Q: What does optB88-vdW//rev-vdW-DF2 give for the reaction Ru(acac)2(CO)2* + H* → Ru(acac)(CO)2* + Hacac* on Ru(10-15) precovered with 8.9 H per nm² (1.69 nm² cell, Hacac: acetylacetone (enol), acac: acetylacetonate) (remark: the same calculation in rev-vdW-DF2 missed its lab check on clean surfaces' barriers; DFT didn't follow the whole path)?
A: The activation barrier with respect to the separately adsorbed reactants is 1.20 eV.

Task: estimate the DD-r²SCAN result for Mg on Al's site next to a vacancy of O in α-Al2O3 in R-3c (net spin 1 μB at charge 0 and 0 μB at charge -1).
Answer: E(0/-1) - E$_{VBM}$ 5.88 eV and E$_{CBM}$ - E(0/-1) 4.27 eV

Task: estimate the RPBE result for one Al adatom at the A step of Hf(0001), the step with a square microfacet (remark: the same calculation in r2SCAN+rVV10 missed its lab check on metal adatoms; the slab's magnetism may be an artefact).
Answer: E$_{ads}$(step foot) relative to the gas-phase atom (negative = exothermic) -3.818 eV

Task: estimate the PBEsol on r²SCAN geometries result for an extra cobalt atom in amorphous SiOₓ where x = 1.75 (charge state 0, averaged over cells) (remark: not checked against measurements; the glass is a bond-switching model; an electronic state is unsure).
Answer: effective migration barrier over 10 Å, measured from the lowest site 1.77 eV

Q: What does RPBE give for a single O adatom on Al(110) (remark: not checked against measurements)?
A: The E$_{ads}$ (vs. isolated atom, negative = bound) is -6.623 eV.

Task: estimate the RPBE//r²SCAN+rVV10 result for the reaction Zn* + 2 F* + Sn(acac)2(g) → Zn vacancy + ZnF(acac)(g) + SnF(acac)(g) at a top Zn atom (originally bonded to 5 F) on ZnF$_{2}$(101) facet (1.32 nm² supercell) (remark: r2SCAN+rVV10 missed its lab check on which materials etch).
Answer: overall ΔE per removed atom 1.22 eV

Task: estimate the rev-vdW-DF2 result for CH$_{3}$CH(CH$_{3}$)OH on the Rh(111) surface at a hexafluoroacetylacetonate precoverage of 1.3 nm⁻² (1.57 nm² cell, hfac: hexafluoroacetylacetonate).
Answer: sum of net atomic Bader charges over the adsorbate 0.17 e, Δφ on adsorption -0.53 eV and wavenumber of the stiffest harmonic adsorbate mode 3134 cm^-1

Task: estimate the rev-vdW-DF2 result for SiHF2 adsorbed on Si-terminated ZrSi2(021) (axes c < a < b).
Answer: sum of net atomic Bader charges over the adsorbate -0.44 e, adsorption-induced work function change at a coverage of one adsorbate per 0.92 nm² 0.23 eV and wavenumber of the stiffest harmonic adsorbate mode 1769 cm^-1

Task: estimate the ωB97M-V//r²SCAN+rVV10 result for the reaction Ca* + 2 F* + TMEDA(g) → Ca vacancy + CaF2(TMEDA)(g) (TMEDA = tetramethylethylenediamine) at a top Ca atom (originally bonded to 7 F) on CaF$_{2}$(111) facet (1.52 nm² supercell) (remark: not checked against measurements).
Answer: overall ΔE per removed atom 4.89 eV

Task: estimate the r²SCAN on HSE06 geometries result for a S atom occupying an O lattice site (S$_{O}$) in monoclinic ZrO$_{2}$ (charge +3, spin 1/2, on the O site with 3 Zr at a mean 2.09 Å, about C1 symmetry, nucleus: O with 3 Zr at 2.06 to 2.17 Å, 2.54 Å from the atom with the most spin) (remark: this charge is never the stable one).
Answer: C$_{Q}$(¹⁷O) -1.16 MHz and integrated spin magnetization in the atom's Voronoi volume 0.093 electrons

Q: What does LAK on r²SCAN geometries give for an O atom (bonded to 1 In and 3 Zn at 1.92 to 2.14 Å) in a-In-Zn-O (cation ratio In:Zn = 2:1) (sample 6, generated by quenching, no defect introduced) (remark: such values missed their lab check; a learned potential made the glass)?
A: The ¹⁷O quadrupole coupling C_Q (eQV_zz/h) is 3.88 MHz.

Q: What does PBE0-D3(BJ)//ωB97X-D3(BJ) give for the gas-phase protolysis Rh(acac)(cod) + (CH3)3CNH2 → Rh((CH3)3CNH)(cod) + Hacac (Hacac: acetylacetone (enol), acac: acetylacetonate, cod: 1,5-cyclooctadiene) (remark: the same calculation in ωB97M-V missed its lab check on transition metals' reaction enthalpies)?
A: The ΔH of reaction at 298 K is 143.2 kJ mol⁻¹.